tetragonal ScCuAl$_{2}$ (P4/mmm, No. 123) | PBEsol (remark: without LO-TO splitting) | ω$_{max}$(Γ): 363 cm-1
indium mononitride, ε = -2.4% along [11-20], all other strain components zero | vdW-DF2 | lowest ω$_{opt}$(Γ) (< 0 if imaginary): 80.85 cm-1
tetragonal CsRbTe (P4/nmm, No. 129), +3% biaxial strain in (001), no Poisson relaxation | r2SCAN | lowest ω$_{opt}$(Γ) (< 0 if imaginary): 35.30 cm-1 | relative permittivity ε$_{r}$ (electronic contribution, averaged over directions): 3.206 | direction-averaged n(0): 1.791 | n$_{e}$ − n$_{o}$: -0.003
CoZn3Te4 (P-42m) | PET-OMat-S (machine-learned potential) | polycrystalline shear modulus in the Voigt-Reuss-Hill approximation: 20.61 GPa | Young's modulus (Voigt–Reuss–Hill average): 53.57 GPa | Γ-point frequency of the computational cell's topmost phonon branch: 203.5 cm-1 | ν$_{VRH}$: 0.300 | isotropic aggregate V$_{P}$: 3.615 km s⁻¹ | transverse sound velocity v$_{t}$ of the polycrystalline aggregate: 1.934 km s⁻¹
orthorhombic Fe$_{5}$Co (Cmmm, No. 65), at the lattice parameters of Fe$_{5}$Ir | v2-sregTM | net magnetization: 2.44 μB/atom
orthorhombic SnCdSeTe (Pmn2$_{1}$, No. 31), at the lattice parameters of SnGeSeTe | r2SCAN+rVV10 (remark: without LO-TO splitting) | ω$_{max}$(Γ): 206 cm-1
AgCuBi2Se4 (I-4), at 4 GPa | r2SCAN (remark: without LO-TO splitting) | ω$_{max}$(Γ): 211 cm-1
tetragonal Cs$_{2}$Ba$_{2}$AsSb (P4mm, No. 99) | PBEsol | E$_{form}$: -0.76 eV/atom